Simulation summary

According to r2SCAN, the point defect Br<sub>O</sub> in argutite (germania) has a distance from the Br atom to its nearest neighbour, Ge (charge +1) of 2.22 Å and a displacement of the Br atom from the lattice site (charge +1) of 0.29 Å.